| crystal | space group | case | functional | result | experimental value |
|---|---|---|---|---|---|
| SrCaF4 | R-3m | +1.5% biaxial strain in the (0001) plane | PET-OMAD-S (machine-learned potential) | softest optical mode frequency at q = 0 (negative if unstable) 113.4 cm⁻¹ | - |
| rhombohedral SnZr2Hf2S10 | R-3m, no. 166 | - | MACE-MPA-0 (machine-learned potential) | softest optical mode frequency at q = 0 (negative if unstable) 26.29 cm⁻¹ | - |
| orthorhombic ordered Sc0.75Al0.25N | Pmmm, no. 47 | under biaxial strain of +1.5% in the (100) plane | AM05 | softest optical mode frequency at q = 0 (negative if unstable) -89.00 cm⁻¹ | - |
| wurtzite CdS | P6_3mc, no. 186 | - | optB88-vdW | softest optical mode frequency at q = 0 (negative if unstable) 39.62 cm⁻¹ | - |
| tetragonal TiGdO2S | P4/mmm, no. 123 | - | MACE-MPA-0 (machine-learned potential) | softest optical mode frequency at q = 0 (negative if unstable) -184.9 cm⁻¹ | - |
| tetragonal Ni6ZrHfB | P4mm, no. 99 | - | SevenNet-0 (machine-learned potential) | softest optical mode frequency at q = 0 (negative if unstable) 74.99 cm⁻¹ | - |
| tetragonal GaLaSrO4 | I4mm, no. 107 | - | PBEsol | softest optical mode frequency at q = 0 (negative if unstable) 91.49 cm⁻¹; average electronic part of the relative permittivity 4.492 | GaLaSrO4 (tetragonal, I4/mmm): electronic permittivity = 4.02 (along c, infrared reflectance) |
| delafossite LaCuO2 | R-3m | - | PBE+D3(BJ) | softest optical mode frequency at q = 0 (negative if unstable) 108.6 cm⁻¹ | - |